BaMo₃Te₃ [P6₃/m], (0001) surface, t_film = 4.6 Å | hybrid DFT (HSE06) (remark: doubtful: it includes the strain energy of another functional's geometry) | surface formation energy 0.6 J/m²
Ta₅Rh [Cmmm], (010) surface, t_film = 6.8 Å | DFT (PBEsol) | surface formation energy 3.0 J/m²
RbSrCl₂Br [P4/mbm], (100) surface, t_film = 7.6 Å | PET-OMAD-S (machine-learned potential) | surface formation energy 0.2 J/m²
CaY₃Zr₂N₆ [C2/m], (100) surface, t_film = 7.1 Å | HSE12s (remark: doubtful: it includes the strain energy of another functional's geometry) | surface formation energy 1.4 J/m²
Sc2FeCo3 [P63/mmc], (10-10) surface, 4.2 Å film | hybrid DFT (HSE06) (remark: doubtful: it includes the strain energy of another functional's geometry) | surface formation energy 1.6 J/m²
MnPt₂Sn₄ [R-3m], (0001) surface, t_film = 9.1 Å | DFT (PBEsol) | surface formation energy 0.7 J/m²
LaRhGe [C2/m], (001) surface, 5.2 Å film | DFT (PBEsol) | surface formation energy 0.9 J/m²
Cu2ZrF8 [I422], (101) surface, 4.7 Å film | r2SCAN+D3(BJ)-ATM | surface formation energy 0.5 J/m²
ZnHfN₂ [R-3m], (11-20) surface, t_film = 9.9 Å | DFT (PBEsol) | surface formation energy 1.3 J/m²
LiLuTe₂ [P-3m1], (11-20) surface, t_film = 4.2 Å | DFT (LDA) (remark: doubtful: it includes the strain energy of another functional's geometry) | surface formation energy 0.5 J/m²
Ti₃Ga [Pmmn], (100) surface, t_film = 6.9 Å | DFT (r2SCAN) | surface formation energy 2.1 J/m²
Sc4Ga2O [I4/mmm], (100) surface, 4.2 Å film | DFT (r2SCAN) | surface formation energy 1.3 J/m²
Ge₂Si₂C [Imm2], (100) surface, t_film = 7.1 Å | DFT (r2SCAN) | surface formation energy 1.3 J/m²
BaCa3Ge2 [Pmc21], (110) surface, 13.0 Å film | optPBE-vdW (remark: doubtful: it includes the strain energy of another functional's geometry) | surface formation energy 0.7 J/m²
Cs₂AuBr₇ [I4/mmm], (100) surface, t_film = 11.9 Å | PET-OMAD-S+D3(BJ) (machine-learned potential) | surface formation energy 0.2 J/m²
Rh₄NiIn₅ [P4/mmm], (101) surface, t_film = 9.2 Å | MACE-MPA-0 (machine-learned potential) | surface formation energy 1.6 J/m²
YAu₄Sn [P4/mmm], (101) surface, t_film = 13.5 Å | PET-OMat-S (machine-learned potential) | surface formation energy 0.9 J/m²
TaReSi [P-62m], (10-10) surface, 17.8 Å film | DFT (PBEsol) | surface formation energy 2.8 J/m²
Fe₃Ni₄ [Immm], (110) surface, t_film = 10.1 Å | DFT (r2SCAN) | surface formation energy 2.2 J/m²
KCl2 [C2/m], (001) surface, 8.8 Å film | DFT (PBEsol) | surface formation energy 0.2 J/m²
IrIn₃ [Cmcm], (001) surface, t_film = 8.7 Å | PET-OMAD-S (machine-learned potential) | surface formation energy 1.0 J/m²
NiYb [Pnma], (010) surface, t_film = 7.8 Å | DFT (r2SCAN) | surface formation energy 1.3 J/m²
RuRh₂Pt [I4/mmm], (100) surface, t_film = 7.6 Å | optB86b-vdW (remark: doubtful: it includes the strain energy of another functional's geometry) | surface formation energy 3.0 J/m²
V₃C [Pnma], (010) surface, t_film = 13.1 Å | DFT (PBEsol) | surface formation energy 3.5 J/m²
ordered W₀.₅Mo₀.₅Ge₀.₅Si₁.₅ [Cmcm], (010) surface, t_film = 7.9 Å | MACE-MPA-0 (machine-learned potential) | surface formation energy 2.0 J/m²
orthorhombic Pt₃Si, (100) surface, t_film = 11.0 Å | hybrid DFT (HSE06) (remark: doubtful: it includes the strain energy of another functional's geometry) | surface formation energy 1.8 J/m²
CaLa₂HfO₆ [P2₁/c], (010) surface, t_film = 9.0 Å | DFT (r2SCAN) | surface formation energy 1.1 J/m²
AgCu₄ [P4/nmm], (100) surface, t_film = 10.8 Å | hybrid DFT (HSE06) (remark: doubtful: it includes the strain energy of another functional's geometry) | surface formation energy 1.3 J/m²
NbW₂Mo₃ [Cmmm], (010) surface, t_film = 4.7 Å | DFT (r2SCAN) | surface formation energy 4.2 J/m²
BaMg₂Ag₄Zn [R-3m], (11-20) surface, t_film = 9.2 Å | DFT (PBEsol) | surface formation energy 0.7 J/m²
WMo10 [C2/m], (100) surface, 4.8 Å film | DFT (PBEsol) | surface formation energy 3.3 J/m²
Nb4AuAlC2 [P-6m2], (11-20) surface, 4.7 Å film | DFT (r2SCAN) | surface formation energy 2.5 J/m²